Calculated properties

crystal  space group  case  theory  remark  axial ¹⁸¹Ta hyperfine coupling b (A∥ = a + 2b) [MHz]
beta-Si3N4  P63/m  interstitial Ta, charge +2, spin 3/2, about S6 symmetry, nucleus: Ta with 6 N at 2.37 Å, part of the defect and with the most spin  PBEsol on HSE06 geometries  transition-metal guests' couplings missed their lab check; the orbital term is left out, and may be large; the isotropic part lacks core polarization  6.38